crystal  system  method  remark  log10 of the rate constant of the reaction from the adsorbed state in s⁻¹ (250 °C)
amorphous HfO2 with 6.7 OH per nm²  reaction [C4H9S]* + ZnEt2 → Et* + [C4H9S]ZnEt (ZnEt2 = diethylzinc) at a full inhibitor layer of butanethiol (bound by BuSH + OH* → C4H9S* + H2O; 3.3 per nm²), less one molecule per cell,, 1.19 nm² cell, gas at 10 Pa  transition-state theory on HSE06-D3(BJ)//r²SCAN+rVV10  not checked against measurements; one patch of a glass that a learned potential made; with estimated vibrations  3.5